Calculated properties

1. TaNbC2 (R-3m, #166): r2SCAN, quasi-harmonic to first order αV/3 at room temperature (r2SCAN) 6.3 10⁻⁶/K, r2SCAN average linear TEC in the range 300–1000 K 7.4 10⁻⁶/K, thermodynamic Gruneisen parameter γth at room temperature from the r2SCAN meta-GGA 2.15, αV BT (300 K, r²SCAN) 5.98 MPa/K
2. Th2PaAuAs2 (P-3m1, #164), (0001) face: r2SCAN+rVV10 surface energy σ 1.5 J/m^2
3. SrB2O3(OH)2 (P2_1, #4): r2SCAN+rVV10 B0 91 GPa
4. BaCa2V18O48 (P-1, #2): r2SCAN+U density 3.30 g/cm³, formation energy with respect to competing phases 35 meV per atom
5. dicobalt phosphide (Fm-3m, #225): r2SCAN+rVV10 shear modulus G 127 GPa, tensile modulus 326 GPa
6. Sc2Sn2O5 (P2/c, #13): r2SCAN+rVV10 magnetic moment per atom 0.0 μB/atom
7. CdZnSnBiSbTe (P3m1, #156), (10-10) face: r2SCAN+rVV10 surface energy σ 0.5 J/m^2
8. Mg3VCoNi (F-43m, #216): DFT (r2SCAN) maximum local magnetic moment 1.25 μB, μ_0M_s 0.01 T, absolute value of the spin polarization at EF 10 %
9. SrAs2O6 (P-31m, #162), (20-21) face: r2SCAN+rVV10 surface energy σ 1.0 J/m^2
10. In6ReO12 (R-3, #148): hybrid DFT (HSE06) calculated minimum direct band gap 1.56 eV
11. silicon monoselenide (P1, #1): r2SCAN+rVV10 enthalpy of formation -0.2 eV/atom
12. La8Cu8MnO17 (P3m1): r2SCAN+U cell volume per atom 18 Å^3/atom
13. Ba3Sr13Al8Ru8O48 (R3m, #160): DFT (r2SCAN) B0 183 GPa
14. K3(TeO3)I (P3, #143), (0001) face: DFT (r2SCAN) (remark: perhaps lowered by a distortion) surface energy σ 0.1 J/m^2
15. Li6Ni2CuN3 (P-3m1, #164), double counting: fixed, bands: r2scan, kelvin: 300: r2SCAN+DMFT at 300 K with a fixed double counting DMFT magnetic-ion character of the band-edge states (lesser of the two edge values, 0 if there is no gap or a broad band defines it) 0.00 %
16. Tl2Sn2S3 (I213), (211) surface: r2SCAN+rVV10 (remark: perhaps lowered by a distortion) surface energy σ 0.3 J/m^2
17. MgReN3 (Cc, #9): hybrid DFT (HSE06) calculated minimum direct band gap 2.91 eV
18. Mg3IrO6 (Ia-3, #206): DFT (r2SCAN) density 5.62 g/cm³, E_coh per atom 4.98 eV/atom
19. VCrGe2 (C2/m, #12): DFT (r2SCAN) cell volume per atom 16 Å^3/atom
20. Sn5Si (R-3m, #166): DFT (r2SCAN) enthalpy of formation 0.3 eV/atom
21. Cu2NbO3 (P4/nmm, #129): DFT (r2SCAN) enthalpy of formation -1.5 eV/atom
22. indium(I) oxide (P6_222, #180): DFT (r2SCAN) cell volume per atom 23 Å^3/atom
23. MnNiAs (Pnma, #62): DFT (r2SCAN) shear modulus G 40 GPa, tensile modulus 108 GPa
24. tetratitanium heptoxide (P1, #1): r2SCAN+U E(trial's own order) − E(lowest order found, collinear or not) 0.0 meV per magnetic atom, stabilisation energy of non-collinear magnetic order at fixed crystal structure 0.0 meV per magnetic atom, energy lowering from the most stable collinear to a non-collinear spin structure 0.0 meV per magnetic atom, noncoplanar energy gain ΔE vs. the lowest collinear or coplanar spin arrangement 0.0 meV per magnetic atom, energy of the FM state above the lowest magnetic order (collinear or noncollinear) 2 meV per magnetic atom, magnetization allowing for noncollinear spins 0.00 T